| Crystal | Space group | System | Theory | Remark | Result |
|---|---|---|---|---|---|
| amorphous phase of In-Ga-Zn-O with 1:1:2 cation stoichiometry | - | O atom (bonded to 1 In, 1 Ga and 2 Zn; 2.75 Å from the defect) at an O vacancy holding two H (charge 0; as two H on metals; the missing O was bonded to 2 In and 2 Zn; nearest metals Zn at 1.8 Å, In at 2.2 Å, In at 2.4 Å, Zn at 2.6 Å and Ga at 3.3 Å) | HSE06 on r²SCAN geometries | such values missed their lab check; a learned potential made the glass | C_Q(¹⁷O) 2.02 MHz |
| a-Ga-Zn-O (cation ratio Ga:Zn = 1:1) | - | Ga atom (neighbours O at 1.82, 1.84, 1.90 and 1.95 Å; nearest metal Ga at 3.06 Å; 2.1 Å from the defect) at an O vacancy (charge +2; the missing O was bonded to 2 Ga and 1 Zn; nearest metals Zn at 2.1 Å, Ga at 2.1 Å, Ga at 2.5 Å, Ga at 3.1 Å and Ga at 3.7 Å) | LAK on r²SCAN geometries | such values missed their lab check; a learned potential made the glass; includes a lasting rearrangement of the glass | C_Q (e²qQ/h) of ⁷¹Ga 25.3 MHz; EFG asymmetry parameter η 0.58 |
| gas-phase abstraction Mo((CH3)3CN)2Cl2 + SiCl3 → Mo((CH3)3CN)2Cl + SiCl4 | - | - | r²SCAN-D4//ωB97X-D3(BJ) | the same calculation in ωB97M-V missed its lab check on transition metals' reaction enthalpies | enthalpy change from reactants to products at 298 K -21.1 kJ/mol |
| aqueous Hf(OH)2F-OHf(OH)3 + H3PO4 reaction (Hf–O cleavage, HfO2 cluster model) | - | extra explicit H2O: 3, etchant: 1 mol/L, path: alternative to lowest found, mechanism: metal binds incoming group first | ωB97M-V/SMD//B3LYP-D4 | this method missed its lab check; the metal has fewer neighbors than in many solids, so may react far more easily than its film; the metal may hold too few waters; ωB97M-V's barriers on metals are below measured ones; forms with a further bridge, which can be much lower, were left out | ΔG‡(25 °C, largest rise from reactants or any earlier minimum) 53.9 kJ/mol |
| Mo(N(CH3)2)4 on an Mo(110) slab with 14.3 Al per nm² preadsorbed | - | periodic surface cell of 1.75 square nanometres | rev-vdW-DF2 | - | longest molybdenum-nitrogen bond length in the adsorbate 1.95 Å; d_C–N of the adsorbed species 1.46 Å |
| tungsten semicarbide | P-31m, no. 162 | Li solute, chemical potentials bounded by the elemental phases or spontaneous vacancy formation, competing compounds not considered | PBEsol on r²SCAN geometries | not checked against measurements | activation energy for interstitial diffusion at equilibrium under W-rich conditions, referenced to the most stable site 4.49 eV; activation energy for interstitial diffusion at equilibrium under C-rich conditions, referenced to the most stable site 4.60 eV |
| Al7ScN8 | Cm, no. 8 | Mn interstitial, chemically ordered alloy | DFT-HSE06 | - | r_min(Mn–N), charge state q = +4 1.80 Å; r_min(Mn–N), charge state q = +3 1.85 Å; r_min(Mn–N), charge state q = +2 1.98 Å; r_min(Mn–N), charge state q = +1 2.04 Å; r_min(Mn–N), charge state q = -1 1.91 Å |
| alpha-beryllia | - | Fe interstitial | DFT-HSE06 | a lower state may be missing; the guest may have taken a host atom's site; this method missed its lab check on levels | PL band width W(300 K) for electron capture by the +2 state 0.81 eV |
| hafnium zirconate | Pc, no. 7 | H–F complex (H_i–F_O), O position, neighbour shell 1 Hf + 2 Zr averaging 2.11 Å, spin moment 0 μB at q = 0, 1 μB at q = -1 | DFT-r2SCAN | one charge is never the lowest (negative U); such energies were too low in their lab check | vertical excitation energy from the defect level to the CBM, initial charge state -1 1.09 eV |
| Al7InN8 | Cm, no. 8 | Pd interstitial, chemically ordered alloy | DD-RSH-CAM | a lower state may be missing; this method missed its lab check on levels | ZPL of the conduction-band-to-defect transition (initial charge state +1) 3.10 eV; E_rel (e⁻ capture at q = +1) 0.95 eV; luminescence peak if a centre of charge +1 captures an electron radiatively 2.15 eV; PL band width W(300 K) for electron capture by the +1 state 0.63 eV |
| isolated Cu adatom on strained Ag(111) (in-plane ε_xx = ε_yy = −3%) | - | - | r²SCAN+rVV10 | - | d_min(adatom–Ag) at the saddle point of the lowest-energy hopping path 2.47 Å; transition-state height above the clean surface's topmost atom, for the lowest-barrier hop 1.88 Å; atoms-in-molecules (AIM) charge at the saddle point of the minimum-barrier hop 0.06 e; magnitude of the adatom's Hirshfeld magnetic moment (spin only) at the easiest hop's transition state 0.00 Bohr magnetons |
| clean α-Al2O3(0001) | - | etch step CF4(g) → CF2 (on 1 O) + 2 F (each on 1 Al), with the surface's O-Al formed, and O-Al parted (CF4 breaking its C-F bond), in-plane supercell area: 1.37 nm2 | rev-vdW-DF2//r²SCAN+rVV10 | not checked against measurements | activation barrier relative to the adsorbed state 1.61 eV; transition state energy with respect to the separated reactants 1.30 eV; reverse activation energy 3.73 eV; overall activation energy, taken as the largest climb from any state to a later one 1.61 eV |
| the reaction Al(N(CH3)2)3* → Al(N(CH3)2)2* + N(CH3)2* on Al/Ni-terminated NiAl(110) precovered with 3.0 (EtCp) per nm² | - | 1.64 nm² cell | optB88-vdW//rev-vdW-DF2 | the same calculation in rev-vdW-DF2 missed its lab check on clean surfaces' barriers; the layer rearranges into a higher form than its reference, and a lower one may exist; it binds differently on the clean surface | transition-state destabilization relative to the clean surface, both energies referenced to the gas (positive = less stable) 3.00 eV |
| 4H-SiC | P63mc | Be on Si's site next to interstitial H, 4H polytype, charge 0, spin 1/2, on the quasi-cubic site of Si, about C1 symmetry, nucleus: Si with 4 C at 1.86 to 1.90 Å, 1.86 Å from the atom with the most spin | DD-PBE0 on HSE06 geometries | the isotropic part lacks core polarization | Fermi-contact hyperfine coupling a for silicon-29 15.9 MHz; anisotropic HF interaction constant b for ²⁹Si (defined by A∥ = a + 2b) 0.26 MHz |
| cubic yttrium(III) oxide | - | interstitial Fe diffusion, path: the lowest for long-range travel, charge 0 | DFT-HSE06 | a rival form or path lies close; the supercell may bias an open shell's anisotropy; not checked against measurements | ΔP_min, lowest principal value of the transition-state elastic dipole tensor less the orientational average of the ground-state one (P > 0 for expansion) -5.2 eV; intermediate principal value of the saddle-point elastic dipole tensor relative to the orientation-averaged ground state (positive = expansive) 3.9 eV; highest principal value of the activation elastic dipole tensor (saddle point minus orientation-averaged ground state, positive for expansion) 5.6 eV |
| a-In-Zn-O (cation ratio In:Zn = 1:3) | - | O atom (bonded to 1 In and 3 Zn; to 1 In and 2 Zn without the defect; 3.13 Å from the defect) at an O vacancy with one H 3.7 Å away (charge -1; as H on metal; the missing O was bonded to 4 Zn; the metals nearest to the vacant site are Zn at 1.3 Å, Zn at 1.7 Å, Zn at 1.7 Å, Zn at 2.8 Å and In at 3.3 Å) | HSE06 on r²SCAN geometries | such values missed their lab check; a learned potential made the glass; it may ionize in a larger cell; metals trap two of the electrons, and in HSE06 such forms are almost never as stable as charge +1; includes a lasting rearrangement of the glass | C_Q(¹⁷O) 2.26 MHz |
| B diffusion along the Σ5 (001) twist grain boundary in fcc Ir | - | - | DFT-r2SCAN | this method missed its lab check | ΔE_seg (reference: most stable solute site in bulk Ir, negative = segregation favored) -1.37 eV |
| hydroxylated α-cristobalite SiO2(101) (single silanols, 4.9 OH/nm²) | - | surface O atom (bonded to H and Si, and to W of the adsorbate; donating an H bond to O; 0.2 Å below the adsorbate-free surface's top heavy atom) beside the adsorbed product of the step O-WCl4* + NH3 → O-WCl3(NH2)* + HCl (earlier: WCl5 binds at O-H and loses Cl as HCl), surface coverage 0.61 nm⁻² | PBEsol ΔSCF on r²SCAN+rVV10 geometries | its lab check passed, but had no case like this; the product may have lower forms | binding energy E_b of the oxygen 1s level with respect to the vacuum level of the surface without adsorbates (calibrated to one measured line) 538.80 eV; O 1s BE shift from the substrate signal 0.86 eV |
| Mo at the grain boundary of a Σ5 (001) twist bicrystal of fcc Rh | - | substitutional solute on the Rh site, 1.38 atoms nm⁻² | LAK + Landauer transport | the same calculation in r2SCAN missed its lab check on pure metals' clean boundaries; may not be converged | additional specific resistance due to the solute 0.037 fΩ m²; specific resistance (resistance × area) 0.412 fΩ m²; mean electron reflectivity 49.7 %; Landauer conductance per unit cross-sectional area 1.207 ×10¹⁵ S/m² |
| Al7GaN8 | Cm, no. 8 | Cr interstitial, chemically ordered alloy | DD-RSH-CAM | - | r_min(Cr–N), charge state q = -1 1.95 Å; r_min(Cr–N), charge state q = -2 1.94 Å |
| reaction Zr(C2H4)CpCl2* → ZrCpCl2* + C2H4* on Al-terminated D023-ZrAl3(110) | - | - | optB88-vdW//rev-vdW-DF2 | this method puts whole depositions too far uphill | reaction energy relative to isolated adsorbed species, without coadsorbate interactions -0.41 eV |
| a-Ga-Zn-O (cation ratio Ga:Zn = 5:1) | - | O atom (bonded to 2 Ga; to 3 Ga without the defect; 1.80 Å from the defect) at interstitial H (charge +1; as a hydroxyl; nearest metals Ga at 2.4 Å, Ga at 2.4 Å, Ga at 2.4 Å, Ga at 2.5 Å and Ga at 2.9 Å) | LAK on r²SCAN geometries | such values missed their lab check; a learned potential made the glass; the sign means little, as η is near 1 | C_Q(¹⁷O) -3.63 MHz |
| formation of SiF4 and PH3 from HF and SiF3(PH2) in aqueous solution | - | pure water as a continuum only, non-dissociated solutes at 1 mol/L | PBE0-D3(BJ)/SMD//B3LYP-D4 | checked against only a few measurements; the continuum hydrates HF too weakly | ΔG of reaction (25 °C) -89.7 kJ/mol |
| AbbA–BccB–CbbC–BccB-stacked 4L GaS | - | stacking listed bottom to top, anions in uppercase | DFT (LDA) | not checked against measurements | VBM relative to the vacuum level above -5.830 eV; conduction band minimum relative to the top vacuum level -4.217 eV |
| gallium(III) antimonide | F-43m, no. 216 | relaxed [111] tensile loading at a fixed hydrostatic pressure of 8 GPa, with the pressurized crystal as the stress and strain reference | DFT-PBEsol | not checked against measurements | ideal strength in tension (first peak of the true stress vs. strain curve) 14.8 GPa; engineering strain at the peak of the tensile stress–strain curve 17.5 % |
| MgZnO2 (Pmc21) with 6.25% of the Zn sites occupied by Ga (1.3×10²¹ cm⁻³) | - | ordered alloy, neutral dopants in a periodic supercell, undoped r2SCAN lattice parameters, without SOC | LAK on r²SCAN geometries | the same calculation in HSE06 missed its lab check | Fermi energy E_F above the valence-band maximum (VBM) 3.863 eV; upward shift of the absorption onset energy 1.021 eV; optical effective mass of electrons m*_opt 0.504 m₀; unscreened plasma frequency 1.90 eV |
| uncovered (0001) face of ruthenium | - | band of the umbrella of CH3 bonded to C (2 modes per cell) at the reacting site after the step ZnEt2 → ZnEt* + Et*, slab model with a cell area of 1.0 nm² | DFT-PBEsol | not checked against measurements; the product may have lower forms | absolute IR intensity A per cell (E-field perpendicular to the surface) 2.8 km/mol |
| hydroxylated (001) surface of anatase TiO2, bearing 4.7 terminal OH groups per square nanometre | - | reaction O-H* + Si2Cl6 → O-Si(SiCl3)Cl2* + HCl (first ligand exchange; SiCl3 = trichlorosilyl), 1.28 nm² simulation cell | RPBE//r²SCAN+rVV10 | not checked against measurements | energy change from the separated reactants to the separated products, at the energetically preferred site found 0.28 eV |
| Ga7AlAs8 | F-43m | interstitial Cl, an ordered alloy | DFT-HSE06 | a lower state may be missing; spin-orbit coupling matters here, and is left out; this method missed its lab check | E(+/−) - E_VBM 0.94 eV; E_CBM - E(+/−) 0.54 eV |
| nitrided Si(001)/SiO2 stack | - | added P atom (bonded to 3 O at 1.63 to 1.64 Å; 5.9 Å into the amorphous SiO2 from the interface) at a Si dangling bond (backed by three O) with P in place of the Si (charge 0; 5.9 Å into the amorphous SiO2 from the interface) in a stack | r²SCAN ΔSCF on HSE06 geometries | atoms' shifts narrowly missed their lab check; one small model of the interface | Si-VBM-referenced P 2p3/2 binding energy E_b with single-line calibration to experiment 133.13 eV |
| AuAl2 | Fm-3m | free-standing 0.59 nm diameter [100] nanowire, 9 atoms per repeat, as Al6Au3 | RPBE on rescaled r²SCAN geometries | this method missed its lab check on elements' work functions; partly reconstructed from the ideal cut; run without spin, though it may be magnetic | Φ 3.93 eV |
| clean NiSi(010) (Pnma setting, b the shortest axis) | - | N atom (bonded to 2 C and Hf) of intact adsorbed Hf(NEtMe)4, surface coverage 0.44 nm⁻² | r²SCAN on r²SCAN+rVV10 geometries | the thin slab distorts; the surface is metastable, as it has a lower form; a charge-transfer final state, so the main line may lie higher | Bader charge of N with the core hole (hole charge included) -1.18 e; screening electrons gained by the adsorbate with the core hole (Bader count, which overstates charge transfer) 0.61 |